Computed values

Calculations on Co₃Ir₂ (R3̄m, #166) with r²SCAN yield an unscreened plasma frequency of 6.47 eV, a root-mean-square Fermi velocity of 4.51 ×10⁵ m/s, a λ × ρ0 of 6.93 ×10⁻¹⁶ Ω m², a minimum unscreened plasma frequency of 5.13 eV, a maximum plasma energy ħω_p of 7.04 eV and a resistivity scaling figure of merit ρλ for the best axis of 5.99 ×10⁻¹⁶ Ω m².